Crystal  Symmetry  Case  Theory  Electron work function [eV]
TaW2Si6  #69  (001) surface plane, 6.9 Å thin film  DFT (PBE)  4.48
LaCu2Sn2  #129  (100) surface plane, 4.5 Å thin film  DFT (LDA)  4.34
WGeSi  #63  (010) surface plane, 4.0 Å thin film  DFT (PBE)  4.34
TaRuCoAl  #99  (110) surface plane, 6.6 Å thin film  DFT (PBE)  4.68